Calculated properties

vdW-DF-cx predicts that the (100) facet of cesium vanadium selenide CsVSe2 (space group C2/c, monoclinic) (slab thickness = 10.5 Å) (remark: doubtful: it includes the strain energy of another functional's geometry) has a surface energy of 0.3 J/m².
GGA-PBEsol gives Be3ZnTe4 (space group P-43m) a longitudinal speed of sound in a polycrystal of 4.434 km/s, a transverse speed of sound in a polycrystal of 2.565 km/s and an elastic Debye temperature of 295.9 K.